rev-vdW-DF2 run on Cu(CH3N(CH3)CH2C(CH3)O) adsorbed on Al/Cu-terminated θ-CuAl2(101) finished: nearest surface Al distance from adsorbate Cu = 2.42 Å, shortest bond from adsorbate Cu to surface Cu = 2.56 Å, nearest surface Al distance from adsorbate C = 2.06 Å, nearest surface Al distance from adsorbate O = 1.85 Å, nearest surface Cu distance from adsorbate O = 2.19 Å, C–C bond length in the adsorbate = 1.53 Å
r²SCAN on HSE06 geometries run on C in Fd-3m, Tc on C's site, charge +1, spin 1, about Td symmetry, nucleus: Tc with 12 C at 1.84 to 2.58 Å, part of the defect and with the most spin (remark: transition-metal guests' couplings missed their lab check; the orbital term is left out, and may be large) finished: a_iso for technetium-99 = -202 MHz, ⁹⁹Tc dipolar hyperfine constant b (A∥ = a + 2b) = 0.00 MHz
r2SCAN run on amorphous 1:2:1 indium-gallium-zinc oxide, O atom (bonded to 2 In, 1 Ga and 1 Zn; to 2 In and 2 Ga without the defect; 3.62 Å from the defect) at an O vacancy (charge 0; the missing O was bonded to 1 In, 1 Ga and 1 Zn; nearest metals Ga at 1.7 Å, Zn at 1.7 Å, In at 2.9 Å, Ga at 3.1 Å and Ga at 3.2 Å) (remark: such values missed their lab check; a learned potential made the glass; includes a lasting rearrangement of the glass) finished: C_Q (e²qQ/h) of ¹⁷O = -2.50 MHz, EFG tensor asymmetry = 0.22
PBE0-D3(BJ)//ωB97X-D3(BJ) run on gaseous Mo(N(CH3)2)3I finished: singlet–triplet gap (E_T − E_S) = 8.0 kJ mol⁻¹
r2SCAN run on beta-Ga2O3 in C2/m, Fe on Ga's site next to Ge on Ga's site, in its lowest form at each charge (remark: the supercell may bias an open shell's anisotropy; not checked against measurements) finished: dE_f/dε_∥ ((001) biaxial strain, tension positive, charge state +1, E_F = E_VBM) = -16 meV/%, slope of defect formation energy vs. tensile strain, uniaxial stress along [100], charge +1, Fermi level at the valence band edge = -6 meV/%
LAK with a full core hole on r²SCAN geometries run on In-Ga-O in the amorphous phase (In:Ga at. ratio 1:2), O atom (neighbours Ga at 1.86 Å (which has 5 O), Ga at 1.90 Å (5 O), In at 2.09 Å (5 O)), quenched structure 8, no defects, broadening of 1 eV, energy axis shifted so the ZnO peak matches experiment (remark: such values missed their lab check; a learned potential made the glass) finished: O K-edge XAS peak position (5th of 5 peaks) = 546.6 eV
DD-r²SCAN run on ordered Hf0.5Zr0.5O2 in Pc, Ti at the Hf position, net magnetization 2 μB (q = +2), 1 μB (q = +1) (remark: the same atoms are lower as another defect; the host also self-traps holes; such values missed their lab check) finished: vertical photoionization energy for hole emission from charge state +2 = 2.19 eV
LAK on r²SCAN geometries run on In-Zn-O in the amorphous phase (In:Zn at. ratio 1:2), O atom (bonded to 1 In and 3 Zn; 1.68 Å from the defect) at an O vacancy holding two H (charge +2; as one H on metal and a hydroxyl; the missing O was bonded to 1 In and 3 Zn; nearest metals Zn at 1.9 Å, Zn at 2.0 Å, In at 2.2 Å, Zn at 2.2 Å and Zn at 2.8 Å) (remark: such values missed their lab check; a learned potential made the glass) finished: C_Q (e²qQ/h) of ¹⁷O = -1.72 MHz
r²SCAN with half a core hole run on amorphous InGaZnO4 (cooled at 3 K/ps), O atom (neighbours Ga at 1.85 Å (which has 4 O), In at 2.12 Å (6 O), Zn at 2.13 Å (4 O), In at 2.52 Å (6 O)), defect-free, quenched sample 8, 1 eV broadening, energy scale calibrated to ZnO's measured peak (remark: such values missed their lab check; a learned potential made the glass) finished: leading-edge position of the O K-edge XAS at σ_abs = 0.25 Mb = 531.62 eV, spectral centroid E_c of the oxygen K-edge absorption in the range 528 to 548 eV = 538.63 eV, O K-edge XANES peak energy (peak 1 of 2) = 533.5 eV, position of the 2nd of 2 oxygen K-edge absorption peaks = 538.9 eV
HSE06 run on ordered Ga0.75Al0.25P in P-43m, Hf at the Al position, ordered phase of the alloy (remark: spin-orbit coupling matters here, and is left out; less sure for a partly filled d or f shell; this method missed its lab check) finished: transition level ε(0/+) measured from the VBM = 1.68 eV, transition level ε(0/+) measured down from the CBM = 0.60 eV
HISS run on a Ga dangling bond (backed by three N) with Mg in place of the Ga near the interface of Si3N4 on the polar faces of Al0.25Ga0.75N, 0.6 Å into the Al0.25Ga0.75N from interface 1, the metal face, (0001), of Al0.25Ga0.75N against Si3N4 (remark: one site in one model; a hybrid's energy for a metal is a doubtful reference; not checked against measurements) finished: passivation reaction energy (negative if exothermic) exchanging atoms with hcp Mg and α-Ga (Fermi level at mid-gap of Al0.25Ga0.75N) = -0.82 eV
HSE06 on r²SCAN geometries run on BAs in F-43m, N on As's site at the As core of the 30° Shockley partial, Burgers vector 1/6⟨112⟩, line along ⟨110⟩, glide plane (111), core structure: glide set, with its core atoms paired along the line, one defect per 13.5 Å of line (remark: not checked against measurements; includes the potential of a charged line, which depends on the cell) finished: core-site defect level (0/-2) above bulk E_v = 0.34 eV